Computed values

[r2SCAN meta-GGA] Ti3NiIr2In2Ga in Amm2: elastic modulus c11 = 247 GPa, elastic modulus c12 = 96.6 GPa, elastic modulus c13 = 119 GPa, elastic modulus c22 = 291 GPa, elastic modulus c23 = 138 GPa, elastic modulus c33 = 281 GPa
[r2SCAN meta-GGA] Hf3Nb2Sn3 in P63/mcm: average Bader volume of Hf = 18.4 Å3, average Bader volume of Nb = 17.0 Å3, average Bader volume of Sn = 25.8 Å3
[HSE06 hybrid DFT] HfZr2NiPd3As4 in Pm: calculated band gap with SOC = 0.00 eV
[r2SCAN+U] La3PuO6Cl3 in P21: calculated direct gap Eg^dir = 1.26 eV, calculated band gap with SOC = 1.07 eV
[r2SCAN meta-GGA] SrRuIrGe2 in I-4m2: formation enthalpy = -0.7 eV per atom
[r2SCAN meta-GGA] YNbPd2Sn2 in Pmn21: minimum niobium–palladium bond distance d_min = 2.58 Å, minimum palladium–tin bond distance d_min = 2.65 Å, minimum yttrium–palladium bond distance d_min = 2.81 Å
[r2SCAN meta-GGA] La2Ir3CuGe4 in P-4m2, 193Ir Mössbauer spectrum: average Mössbauer isomer shift (IS) referenced to iridium metal = 0.49 mm/s
[r2SCAN+rVV10] ZrI3 in P63/mcm: wavelength at the reflectance minimum = 730 nm, reflectance at the local minimum of the reflection spectrum = 12 %
[r2SCAN meta-GGA] FeRuIr3 in C2/m: worst-axis ρ0λ = 26.4 ×10⁻¹⁶ Ω m²
[r2SCAN meta-GGA] Y4C2SbS in P-6m2: calculated band-gap energy = 0.0 eV
[r2SCAN meta-GGA] Ti11Au4Zn9 in Cmmm: density of states at the Fermi energy = 0.50 per eV per atom
[r2SCAN meta-GGA] V5Ru3 in Cmmm: optical reflectivity R at 450 nm = 63 %, optical reflectivity R at 550 nm = 60 %, optical reflectivity R at 633 nm = 60 %, optical reflectivity R at 650 nm = 60 %
[r2SCAN meta-GGA] VSn2 in Fddd, tin-119 Mössbauer spectra: average Mössbauer isomer shift (IS) referenced to CaSnO3 or SnO2 = 2.17 mm/s
[r2SCAN meta-GGA] Nb5VRu4 in P4/mmm: formation enthalpy = -0.2 eV per atom
[r2SCAN meta-GGA] AmTaN3 in Pnma: average Bader volume of Am = 16.4 Å3, average Bader volume of Ta = 9.4 Å3, average Bader volume of N = 12.3 Å3
[r2SCAN+rVV10] CdTl2GePo4 in I-42m: V/N = 33 Å³ per atom